compound  symmetry  case  method  remark  result
wurtzite GaN with La on 16.7% of the cation sites  -  (0001) film at -1% biaxial strain, one quasi-random Ga40La8N48 cell, single domain  DFT-PBEsol  not checked against measurements  elastic constant C11 257 GPa; elastic constant C12 131 GPa; elastic constant C13 105 GPa; elastic constant C33 279 GPa; elastic constant C44 60 GPa
reaction Ni(CO)4(g) + SiH3N(CH3)2(g) → NiSi(s) + CH3NCH2(g) + 4 CO(g) + 2 H2(g)  -  -  optB88-vdW//rev-vdW-DF2  this method missed its lab check, putting depositions too far uphill  electronic reaction energy 3.19 eV; reaction free energy with each gas at 1 bar (200 °C) -0.32 eV; reaction free energy with each gas at 1 bar (300 °C) -0.97 eV; reaction free energy with each gas at 1 bar (400 °C) -1.61 eV
amorphous In-Ga oxide (In:Ga = 1:1)  -  O atom (bonded to 2 In and 1 Ga; to 3 In and 1 Ga without the defect; 2.76 Å from the defect) at an O vacancy (charge 0; the missing O was bonded to 2 In and 1 Ga; nearest metals In at 1.6 Å, In at 1.8 Å, Ga at 2.2 Å, Ga at 3.6 Å and Ga at 3.7 Å)  LAK on r²SCAN geometries  such values missed their lab check; a learned potential made the glass  quadrupole coupling C_Q of ¹⁷O 4.56 MHz
antiphase boundary on (0 0 1) with displacement vector 1/2[1 0 0] in fluorite AuAl2  -  -  DFT (r2SCAN)  not checked against measurements  antiphase boundary energy 0.705 J/m²
Sc₂C  P-3m1, No. 164  -  r²SCAN+rVV10//rev-vdW-DF2  only collinear orders in a small cell were searched  net magnetic moment per formula unit 0.00 μB; largest atomic moment 0.18 μB
otherwise hydrogen-terminated Si(110) surface  -  reaction SnH4(g) → SnH3* + H* (dissociative adsorption) at two top atoms that surface each other across a trough (bare Si and bare Si), 1.25 nm² cell  RPBE//r²SCAN+rVV10  not checked against measurements  adsorption energy before reaction (negative if bound) 0.14 eV; reaction energy (from the separated reactants to the product) -2.11 eV
NH₂/NH₃-terminated AlN(0001) (3:1, one ligand on every top Al) after HF adsorption at 6.0 nm⁻²  -  removal of one surface atom as AlF3(g), 1.00 nm² cell  RPBE//r²SCAN+rVV10  not checked against measurements; an upper bound; the polar slab has an unscreened field  removal energy (at the easiest site found, with any ligands taken from the surface) 6.58 eV
gas-phase DEA channel LaO(OH) + e⁻ → LaO + OH⁻  -  -  r²SCAN-D4//ωB97X-D3(BJ)  not checked against measurements  thermochemical threshold energy at 0 K 3.10 eV
vacancy-compensated Sc-doped Hf₀.₅Zr₀.₅O₂ (monoclinic, P21/c) with 6.25% Sc on cation sites and 1.56% vacancies on O sites  -  clamped to the polar phase's (001) plane at +2% biaxial strain, in its own lowest orientation, one quasi-random Hf15Zr15Sc2O63 cell  r²SCAN+rVV10  -  mean Born effective charge of Sc 3.89 e; mean Born effective charge of Hf 5.14 e; mean Born effective charge of Zr 5.23 e; mean Born effective charge of O -2.59 e
HfF4(100)  -  ligand transfer F* + BBr3 → Br* + BFBr2, which hands Br to a top Hf atom (originally bonded to 6 F), 1.52 nm² cell  r²SCAN+rVV10  -  zero-point correction to the activation barrier (from the adsorbed state) -0.04 eV; zero-point correction to the transition-state energy (relative to the separated reactants) 0.00 eV; zero-point correction to the adsorption energy before reaction 0.04 eV; zero-point correction to the reaction energy (from the separated reactants to the separated products) 0.02 eV
interstitial H near the SiO₂/Si(110) interface  -  0.1 Å into the Si from interface 2, bonded to 2 Si at charge +1, bonded to 1 Si at charge -1  HISS  one site in one model; its depth differs with its charge; the same calculation in HSE06 missed its lab check  transition level above valence band of Si (+1/-1) 1.00 eV
the gas-phase reaction WCl5(AsH3) → WCl5 + AsH3  -  -  a collision-limit estimate on ωB97M-V//PBE0-D3(BJ)  not checked against measurements; spin-orbit coupling is treated only roughly; at the collision or kT/h limit  log10 of an upper bound on the high-pressure rate constant in s⁻¹ (400 °C) 13.1